compound  space group  method  remark  ΔEf [eV atom⁻¹]
W2MoSi6  C222  r²SCAN+D3(BJ)-ATM  -  -0.4
LaNi2SnSi  I4mm, no. 107  r²SCAN  -  -0.6
ordered Sn0.5Ge0.25Si0.25  R3m, no. 160  SCAN  -  0.1
ordered Ta0.5Nb1.5CN  Pmm2, no. 25  TPSS  doubtful: it includes the strain energy of another functional's geometry  -0.8